Calculated properties

We ran DFT (r2SCAN) on K3Cu8Co2S8 (space group I4/mmm) and found that its density ρ is 4.50 g/cm³, its cohesive energy is 3.75 eV atom⁻¹ and its total DOS at the Fermi energy is 0.432 per eV per atom. We ran r2SCAN+rVV10 on triclinic MoIrO₅ (space group P1̄) and found that its density ρ is 7.78 g/cm³, its ΔE vs. competing phases is 35 meV/atom, its cohesive energy is 5.56 eV atom⁻¹ and its total DOS at the Fermi energy is 0.25 per eV per atom. We ran DFT (r2SCAN) on FeNi4Al6 (space group Immm) and found that its density ρ is 5.44 g/cm³, its ΔE vs. competing phases is 53 meV/atom, its cohesive energy is 4.62 eV atom⁻¹ and its total DOS at the Fermi energy is 0.29 per eV per atom. When tetragonal GaW₂Si₂ (space group P4/nmm) (non-spin-polarized) is calculated with DFT (r2SCAN), the density ρ is 11.56 g/cm³, the cohesive energy is 5.76 eV atom⁻¹ and the total DOS at the Fermi energy is 0.299 per eV per atom. Experimentally, ZrO2 (P42/nmc) has a density of 6.1 g/cm³ (tetragonal, theoretical density). Experimentally, ZrO2 (monoclinic, P21/c) has a cohesive energy of 7.562 eV per atom (0 K). We ran r2SCAN+rVV10 on ZrO2 (space group P42/nmc) and found that its density ρ is 6.09 g/cm³ and its cohesive energy is 7.67 eV atom⁻¹. We ran DFT (r2SCAN) on orthorhombic Ni₄ScP₂ (space group Cmmm) and found that its density ρ is 6.65 g/cm³, its ΔE vs. competing phases is 132 meV/atom, its cohesive energy is 4.92 eV atom⁻¹ and its total DOS at the Fermi energy is 0.61 per eV per atom. We ran DFT (r2SCAN) on triclinic ScPrSiO₅ (space group P1̄) and found that its density ρ is 4.78 g/cm³. We ran DFT (r2SCAN) on orthorhombic MoZnBa₂O₆ (space group Pmc2₁) and found that its density ρ is 5.49 g/cm³, its ΔE vs. competing phases is 193 meV/atom and its cohesive energy is 5.22 eV atom⁻¹.